Computed values

* Fe5/Ir(111), lowest form found, unreacted with the surface: r2SCAN+rVV10 (remark: this method missed its lab check) energy gain per atom on clustering of isolated adatoms (positive if clustering is favourable) 0.13 eV, ΔE for detaching one adatom to infinite separation on the surface 0.22 eV, E_f/atom, referenced to the bulk metal 0.24 eV, per-atom atomization energy of the supported cluster, to free atoms and the bare surface 4.64 eV, E_3 + E_2 − EN (adsorbed clusters, N the total number of atoms) 0.43 eV
* monolayer boron phosphide on a polar monolayer of CuInP2Se6, 2×2 on 1×1 cells, the polar layer strained to fit, the polar layer's dipole away from boron phosphide, which lies on its side without the Cu: optB86b-vdW (remark: not checked against measurements) valence band offset (boron phosphide's edge minus the polar layer's) 0.386 eV, valence band edge of boron phosphide relative to the vacuum below the polar layer -5.107 eV, conduction band offset (boron phosphide's edge minus the polar layer's) 0.432 eV, conduction band edge of boron phosphide relative to the vacuum below the polar layer -4.169 eV
* CH₃OH adsorbed on a (101̄5) ruthenium surface already carrying 1.8 acetylacetonate groups per square nanometer, 1.69 nm² cell, acac: acetylacetonate: r2SCAN+rVV10//rev-vdW-DF2 (remark: the same calculation in rev-vdW-DF2 missed its lab check on clean surfaces) energy of adsorption (negative = exothermic) -1.70 eV
* Mo/o-Hf₀.₅Zr₀.₅O₂/Mo stack in short circuit ((001)-oriented Pca2_1 film, (110)-oriented metal), 8 cation planes thick, ordered alloy, bcc Mo strained to fit the film, abrupt single-domain model, polarization counted from cubic fluorite, with 1/2 O added for each outermost cation at its top interface, polarized away from the top interface: r2SCAN+rVV10 (remark: not checked against measurements) through-thickness electric field in the film (positive along P, negative against it) 0.7 MV/cm
* ferroelectric orthorhombic hafnium oxide, Sr_{Hf}-Ta_{Hf}, charge -2, spin 1/2, about C1 symmetry, nucleus: Hf with 7 O at 2.04 to 2.24 Å, 3.44 Å from the atom with the most spin: HSE (remark: hardly checked against measurements for such a metal; the electron may be partly the host's own; the isotropic part lacks core polarization) A_iso(¹⁷⁷Hf) 15.4 MHz, dipolar ¹⁷⁷Hf hyperfine coupling constant T (A∥ = a_iso + 2T) -0.31 MHz
* amorphous phase of In-Ga-Zn-O with 1:1:2 cation stoichiometry, O atom (bonded to 1 Ga and 2 Zn; 3.33 Å from the defect) at interstitial H (charge +1; as a hydroxyl; nearest metals Zn at 2.4 Å, Zn at 2.6 Å, Zn at 2.8 Å, Ga at 2.9 Å and In at 3.0 Å): r²SCAN (remark: not checked against measurements; a learned potential made the glass; includes a lasting rearrangement of the glass; without the cell's charged background, about 0.2 eV higher per unit of positive charge; with the core hole its sign may differ) O 1s binding energy shift in the initial-state approximation, relative to the O mean in the pristine film -0.35 eV, change in the atom's initial-state O 1s binding energy on introducing the defect -0.05 eV
* (101̄0) LaCl₃, ligand transfer Cl* + Hacac → acac* + HCl, which hands acac to a top La atom (originally bonded to 8 Cl), 1.96 nm² cell: transition-state theory on RPBE//r2SCAN+rVV10 (remark: r2SCAN+rVV10 missed its lab check on barriers; a lower path may exist) log10 of the rate of passing over the activation barrier in s⁻¹ per available site, gas reactant at 1 Torr, 250 °C -4.4, log10 of the rate of passing over the activation barrier in s⁻¹ per available site, gas reactant at 1 Torr, 350 °C -3.6
* gaseous SnH3(NH2), name: amidotrihydridotin: G0W0@ωB97X-D3(BJ)//ωB97X-D3(BJ) ionisation energy of occupied level 1, counted from the highest, degenerate levels grouped 9.8 eV
* added W atom in a-SiN:H (H content 20 at.%), charge +1, mean over cells' lowest sites: r²SCAN (remark: this method missed its lab check; the glass is a bond-switching model) distance from W to its nearest neighbor 1.73 Å
* Ti vacancy in a stack of amorphous HfO2 and amorphous SiO2 between TiN(001) electrodes with 1.7 more O per nm², 4.2 Å inside the electrode from interface 1 (with the amorphous HfO2), at a site bonded to 6 N, 8.6×10¹³ per cm²: r²SCAN (remark: one site in one model) closest N-N approach across the vacancy 3.08 Å
* single bismuth adatom at the B-type step edge, with its triangular microfacet, on silver (111): r2SCAN+rVV10 nearest-neighbour distance to Ag at the foot of the step 2.90 Å, Bader atomic charge at the step foot 0.06 e, magnitude of the Hirshfeld spin moment at the step's foot 0.00 Bohr magnetons
* bulk GaN (P63mc) in which antimony occupies 2.78% of the nitrogen positions (impurity density 1.2×10²¹ cm⁻³), periodic array of neutral dopants, at the undoped r2SCAN lattice, no spin-orbit coupling: LAK on r2SCAN geometries (remark: not checked against measurements; other states lie between the host-like edges) theoretical doped-supercell band gap (filled to empty bands, sampled k-points) 1.559 eV
* MoO₂Cl₂(ads) on CH₃-precovered Mo(110) with a CH₃ areal density of 3.6 × 10^14 cm⁻², 1.12 nm² cell: optB88-vdW//rev-vdW-DF2 (remark: the same calculation in rev-vdW-DF2 missed its lab check on clean surfaces; it may split as it lands) weakening of adsorption relative to the clean surface (positive if weaker) 0.23 eV
* the transition state of the gas-phase oxidative addition RhH(CO)3 + N2H4 → RhH(NH2)2(CO)3, singlet path: ωB97X-D3(BJ) (remark: spin-contaminated) unsigned imaginary frequency νi 672 1/cm, Hirshfeld charge of the first reactant fragment -0.01 e, absolute value of the total spin population summed over the first reactant's atoms 0.29
* F⁻ attack on a GaCl₂(H₂O)-OGa(OH)₂(H₂O) cluster representing Ga₂O₃ with Ga–O bond rupture in aqueous medium, 3 further explicit waters, etchant at 1 mol/L, a path on which the metal first binds the new group: ωB97M-V/C-PCM//B3LYP-D4 (remark: this method missed its lab check; includes the metal's uptake of water; the metal may hold too few waters; forms with a further bridge, which can be much lower, were left out) ΔG(separated reactants → reactant complex) at 25 °C -18.4 kJ mol⁻¹, Gibbs free energy change at 25 °C from the separated reactants to transition state 1 (Ga-F bond-forming step) -5.7 kJ mol⁻¹, relative Gibbs energy ΔG of the intermediate (bond uncleaved, incoming non-water group bound to the metal, 25 °C, separated reactants as zero) -42.1 kJ mol⁻¹, ΔG‡(TS2) with respect to the separated reactants for Ga–O bond scission at 25 °C -19.3 kJ mol⁻¹, Gibbs energy ΔG of the post-reactive complex relative to the reactants at infinite separation (25 °C) -26.4 kJ mol⁻¹
* gas-phase protonolysis TS for Ta(CH₃)₃Cl₂ + CH₃OH → Ta(CH₃O)(CH₃)₂Cl₂ + CH₄, singlet path: ωB97X-D3(BJ) d(H–C) of the forming bond 1.49 Å, BO_Mayer(H–C) of the forming bond 0.34